Computed values

| Crystal | Case | Functional | Remark | Result |
|---|---|---|---|---|
| gas-phase reaction Sn(iPr)(NMe2)3 + H2O → Sn(iPr)(NMe2)2(OH) + HNMe2 | - | PBE0-D3(BJ) | not checked against measurements; the reactants first form a complex; the barrier from the reactants' complex may be much higher | one-step enthalpic barrier at 298 K, measured from the isolated reactants -5.7 kJ/mol; ΔS‡ (298 K, 1 bar), one step, relative to separated reactants -162 J/(mol K) |
| gas-phase abstraction Ir(MeCp)(cod) + CH3 → Ir(cyclo[CH2CH2CHCHCH2CHCHCH])(MeCp) + CH4 | cod: 1,5-cyclooctadiene | PBE0-D3(BJ)//ωB97X-D3(BJ) | the same calculation in ωB97M-V missed its lab check on activation energies | enthalpy of the doublet transition state relative to the separated reactants at 298 K 20.0 kJ/mol |
| gas-phase reaction Si(CH3)3(N(CH3)2) → Si(CH2)(CH3)(N(CH3)2) + CH4 | - | optB88-vdW//PBE0-D3(BJ) | the same calculation in ωB97M-V missed its lab check on main-group barriers | Eyring activation enthalpy at 298 K (single step) 321.9 kJ/mol |
| gas-phase conversion of InCl3 to In(HCOO)Cl2 via protonolysis by HCOOH with release of HCl | - | CCSD(T)//ωB97X-D3(BJ) | the same calculation in ωB97M-V missed its lab check on activation energies; the saddle lies below the separated products; its basis overbinds saddles with such heavy atoms, so the barrier is probably too low | ΔH‡ (298 K, singlet path, vs. separated reactants) -14.5 kJ/mol |
| gas-phase reaction SeH(NEt2) → SeH(NHEt) + C2H4 | - | PBE0-D3(BJ) | not checked against measurements | one-step enthalpy of the transition state relative to the reactants at 298 K 264.2 kJ/mol; molar entropy of activation for one step at 298 K and 1 bar 11 J/(mol K) |
| the gas-phase oxidative addition Ir(acac) + H2O → IrH(acac)(OH) | acac: acetylacetonate | ωB97M-V//ωB97X-D3(BJ) | this method missed its lab check on activation energies | ΔH‡ (298 K, singlet path, vs. separated reactants) -58.5 kJ/mol |
| the gas-phase reaction Al(N(CH3)2)2(Me-amd) → AlH(N(CH3)2)(Me-amd) + CH3NCH2 | Me-amd: N,N'-dimethylacetamidinate | CCSD(T)//PBE0-D3(BJ) | the same calculation in ωB97M-V missed its lab check on main-group barriers | Eyring activation enthalpy at 298 K (single step) 213.2 kJ/mol |
| gas-phase conversion of MoCl5 to Mo(NH2NH)Cl4 via protonolysis by N2H4 with release of HCl | - | CCSD(T)//ωB97X-D3(BJ) | the same calculation in ωB97M-V missed its lab check on activation energies; its basis overbinds saddles with such heavy atoms, so the barrier is probably too low | enthalpy of the doublet transition state relative to the separated reactants at 298 K -38.4 kJ/mol |
| gas-phase reaction Mo(iPr-amd)3 + NH3 → Mo(NH2)(iPr-amd)2 + HiPr-amd | iPr-amd: N,N'-diisopropylacetamidinato | PBE0-D3(BJ) | not checked against measurements; the saddle lies below the separated products; the barrier from the reactants' complex may be much higher | one-step enthalpic barrier at 298 K, measured from the isolated reactants 9.7 kJ/mol; ΔS‡ (298 K, 1 bar), one step, relative to separated reactants -177 J/(mol K) |
| gas-phase reaction SiF3(O2CH) → SiHF3 + CO2 | - | PBE0-D3(BJ) | not checked against measurements | one-step enthalpy of the transition state relative to the reactants at 298 K 218.5 kJ/mol; molar entropy of activation for one step at 298 K and 1 bar -10 J/(mol K) |
| gas-phase reaction SiHMe(OEt)2 → Si(OEt)2 + CH4 | - | r2SCAN-D4//PBE0-D3(BJ) | the same calculation in ωB97M-V missed its lab check | one-step enthalpy of the transition state relative to the reactants at 298 K 334.8 kJ/mol |
| gas-phase reaction BH3 + H2O → BH2(OH) + H2 | - | CCSD(T)//PBE0-D3(BJ) | not checked against measurements; the barrier from the reactants' complex may be much higher | one-step enthalpic barrier at 298 K, measured from the isolated reactants 43.8 kJ/mol |
| gas-phase reaction Rh(thd)3 + H2 → RhH(thd)2 + Hthd | thd: 2,2,6,6-tetramethyl-3,5-heptanedionato | ωB97M(2)//PBE0-D3(BJ) | not checked against measurements; oxidative addition wasn't searched | one-step enthalpic barrier at 298 K, measured from the isolated reactants 165.2 kJ/mol |
| gas-phase reaction SiEt(OMe)3 → SiH(OMe)3 + C2H4 | - | CCSD(T)//PBE0-D3(BJ) | not checked against measurements | one-step enthalpy of the transition state relative to the reactants at 298 K 350.4 kJ/mol |
| gas-phase reaction SiCl3OCH(CH2N(CH3)2)(CH3) → CH3N(CH3)CH2CHCH2 + SiCl3OH | - | optB88-vdW//PBE0-D3(BJ) | the same calculation in ωB97M-V missed its lab check on main-group barriers | Eyring activation enthalpy at 298 K (single step) 194.3 kJ/mol |
| the gas-phase reaction In(OEt) → InH + MeCHO | - | r2SCAN-D4//ωB97M-V | not checked against measurements; the saddle lies below the separated products | one-step enthalpy of the transition state relative to the reactants at 298 K 120.4 kJ/mol |
| gas-phase reaction HfCl3(OtBu) → HfCl3(OH) + Me2C=CH2 | - | PBE0-D3(BJ) | not checked against measurements | one-step enthalpy of the transition state relative to the reactants at 298 K 203.7 kJ/mol; molar entropy of activation for one step at 298 K and 1 bar 15 J/(mol K) |
| gas-phase reaction Zn(C2H5)F → ZnHF + C2H4 | - | rev-vdW-DF2//PBE0-D3(BJ) | the same calculation in ωB97M-V missed its lab check on main-group barriers | Eyring activation enthalpy at 298 K (single step) 221.0 kJ/mol |
| the gas-phase reaction NbHCl4 → NbCl3 + HCl | - | PBE0-D3(BJ)//ωB97M-V | not checked against measurements; the products need a change of spin | one-step enthalpy of the transition state relative to the reactants at 298 K 172.3 kJ/mol |
| gas-phase reaction Rh(acac)(COD) + SiH2Cl2 → RhH(SiHCl2)(acac)(COD) | acac: acetylacetonate, cod: 1,5-cyclooctadiene | PW6B95-D3(BJ)//ωB97X-D3(BJ) | the same calculation in ωB97M-V missed its lab check on activation energies | ΔH‡ (298 K, singlet path, vs. separated reactants) 3.5 kJ/mol |
| gas-phase protolysis Rh(acac)(cod) + HCl → Rh(cod)Cl + Hacac | Hacac: acetylacetone (enol), acac: acetylacetonate, cod: 1,5-cyclooctadiene | PBE0-D3(BJ)//ωB97X-D3(BJ) | the same calculation in ωB97M-V missed its lab check on activation energies; the saddle lies below the separated products | ΔH‡ (298 K, singlet path, vs. separated reactants) 13.6 kJ/mol |
| gas-phase reaction SnMe3(nBu) → SnHMe3 + C4H8 | C4H8: 1-butene | ωB97M-V//PBE0-D3(BJ) | not checked against measurements | one-step enthalpy of the transition state relative to the reactants at 298 K 313.3 kJ/mol; single-step Gibbs free energy barrier at 298 K and 1 bar 315 kJ/mol; single-step Gibbs free energy barrier at 500 K and 1 bar 314 kJ/mol; single-step Gibbs free energy barrier at 700 K and 1 bar 314 kJ/mol |
| the gas-phase reaction SiMe4 + HF → SiMe3F + CH4 | - | CCSD(T)//PBE0-D3(BJ) | not checked against measurements; the barrier from the reactants' complex may be much higher | one-step enthalpic barrier at 298 K, measured from the isolated reactants 155.3 kJ/mol |
| the gas-phase addition Nb((CH3)3CN)(N(CH3)2)3 + NH3 → Nb((CH3)3CNH)(N(CH3)2)3(NH2) | - | ωB97M-V//ωB97X-D3(BJ) | not checked against measurements | ΔH‡ (298 K, singlet path, vs. separated reactants) 73.7 kJ/mol |
| gas-phase reaction ZnCl(NHiPr) → ZnHCl + HN=CMe2 | - | r2SCAN-D4//PBE0-D3(BJ) | not checked against measurements | one-step enthalpy of the transition state relative to the reactants at 298 K 149.1 kJ/mol |
| gas-phase reaction Ru(allyl)2(CO)2 + H2 → Ru(allyl)H(CO)2 + propene | - | CCSD(T)//PBE0-D3(BJ) | not checked against measurements; oxidative addition wasn't searched | one-step enthalpic barrier at 298 K, measured from the isolated reactants 116.2 kJ/mol |
| gas-phase abstraction Pt(CH3)2(cod) + OH → Pt(cyclo[CH2CH2CHCHCH2CHCHCH])(CH3)2 + H2O | cod: 1,5-cyclooctadiene | PW6B95-D3(BJ)//ωB97X-D3(BJ) | the same calculation in ωB97M-V missed its lab check on activation energies | enthalpy of the doublet transition state relative to the separated reactants at 298 K -25.9 kJ/mol |
| gas-phase reaction Si(CH3)3(N(C(CH3)(NCH(CH3)2))(CH(CH3)2)) → CH3CH(CH3)NC(CH3)NC(CH3)CH3 + SiH(CH3)3 | - | r2SCAN+rVV10//PBE0-D3(BJ) | the same calculation in ωB97M-V missed its lab check on main-group barriers | Eyring activation enthalpy at 298 K (single step) 209.4 kJ/mol |
| the gas-phase reaction ZnHPh → Zn + C6H6 | - | ωB97M(2)//PBE0-D3(BJ) | not checked against measurements | one-step enthalpy of the transition state relative to the reactants at 298 K 352.6 kJ/mol |
| gas-phase reaction GeH3(OEt) → GeH4 + MeCHO | - | PBE0-D3(BJ) | not checked against measurements | one-step enthalpy of the transition state relative to the reactants at 298 K 254.7 kJ/mol; molar entropy of activation for one step at 298 K and 1 bar -2 J/(mol K) |
| the gas-phase silylation Ir(EtCp)(chd) + SiH4 → Ir(SiH3)(chd) + EtCpH | EtCpH: 1-ethylcyclopentadiene, chd: 1,3-cyclohexadiene | ωB97M-V//ωB97X-D3(BJ) | not checked against measurements; the saddle lies below the separated products; part of the path wasn't followed, so the barrier may be higher | ΔH‡ (298 K, singlet path, vs. separated reactants) 103.4 kJ/mol |
| gas-phase reaction Cd(OtBu)2 → Cd(OH)(OtBu) + Me2C=CH2 | - | CCSD(T)//PBE0-D3(BJ) | not checked against measurements | one-step enthalpy of the transition state relative to the reactants at 298 K 250.2 kJ/mol |